{"formula": "MnIn2Cl4", "sg": "Pbam", "xc": "hybrid DFT (HSE06)", "computed Eg^dir [eV]": 1.92}